[r²SCAN] CaMgPt2O6 [C2/m]: net magnetic moment μ = 0.00 μ_B/atom